DFT results

Task: estimate the r2SCAN meta-GGA result for rock-salt ScN (space group Fm-3m).
Answer: calculated energy gap 0.29 eV
Measurements on it find a band gap of 0.9 eV.